Calculated properties

Formula, Functional, Remark, Result
cubic Al(110)/rhombohedral LaAlO3(10-14) junction, r2SCAN+rVV10, this method failed a lab check: work of separation, separation work 1.73 J/m²
cubic Rb2PtCl6(100)/cubic RbCaF3(100) junction, r2SCAN+rVV10, -, separation work 0.258 J/m²; shortest interatomic distance across the interface 2.79 angstrom; dipole potential step across the interface 0.0880 eV
tetragonal MnO2(100)/rhombohedral BaSnF6(11-20) junction, r2SCAN+rVV10, -, separation work 0.860 J/m²; shortest interatomic distance across the interface 1.88 angstrom; dipole potential step across the interface 0.733 eV
tetragonal CoPt(001)/cubic AlAs(100) junction, r2SCAN+rVV10, this method failed a lab check: work of separation, separation work 3.05 J/m²
two-layer Nb2Te6I, r2SCAN+rVV10, this method failed a lab check: work of separation, interfacial work of separation 0.309 J/m²
cubic YPtSb(110)/cubic CaF2(110) junction, r2SCAN+rVV10, -, separation work 0.910 J/m²; shortest interatomic distance across the interface 2.20 angstrom; dipole potential step across the interface 1.43 eV
rhombohedral RbLaO2(0001)/tetragonal AgInTe2(001) junction, r2SCAN+rVV10, -, separation work 0.555 J/m²; shortest interatomic distance across the interface 2.07 angstrom; dipole potential step across the interface -3.90 eV
"TaN(10-11) (P-6m2)/cubic Cu(111) junction, coincidence cell 3", r2SCAN+rVV10, -, separation work 3.79 J/m²; shortest interatomic distance across the interface 2.54 angstrom; work function difference (TaN minus Cu) -0.579 eV
hexagonal MoTe2(0001)/trigonal MgO2H2(0001) junction, r2SCAN+rVV10, -, separation work 0.265 J/m²; shortest interatomic distance across the interface 2.69 angstrom; dipole potential step across the interface 0.203 eV
Fd-3m ZrMo2(110) on Pnnm In4Te3(010), r2SCAN+rVV10, this method failed a lab check: work of separation, separation work 2.44 J/m²
trigonal Ta2N(10-10)/tetragonal TiAl(001) junction, r2SCAN+rVV10, -, separation work 4.73 J/m²; shortest interatomic distance across the interface 2.03 angstrom; work function difference (Ta2N minus TiAl) -0.485 eV
Fm-3m BaO(100) on I-42m Cu2ZnGeSe4(001), r2SCAN+rVV10, -, separation work 0.924 J/m²; shortest interatomic distance across the interface 1.92 angstrom; dipole potential step across the interface -2.12 eV
"Pm-3m Ti3InN(100) on Fm-3m Cu(110), fit 4", r2SCAN+rVV10, -, separation work 3.05 J/m²; shortest interatomic distance across the interface 1.98 angstrom; work function difference (Ti3InN minus Cu) -0.814 eV
Cmc21 Rb2Se3(110) on Fd-3m Ge(111), r2SCAN+rVV10, -, separation work 0.664 J/m²; shortest interatomic distance across the interface 2.48 angstrom; dipole potential step across the interface -1.62 eV
Ni(111) on LaPO4(010) (monazite structure), r2SCAN+rVV10, this method failed a lab check: a work of adhesion's change between two substrates, ideal work of separation (W_sep) 0.790 J/m²; adhesion energy Wad (capped at twice the metal's surface energy) 0.792 J/m²; Young's contact angle 133 degrees
tetragonal TiAl(101)/orthorhombic BaPdS2(110) junction, r2SCAN+rVV10, this method failed a lab check: work of separation, separation work 2.54 J/m²